compound; case; functional; closest bonding distance of adsorbate N to surface Ta [angstrom]
atomic N adsorbed on bare TaC(100); coverage 0.78 per nm²; RPBE; 2.20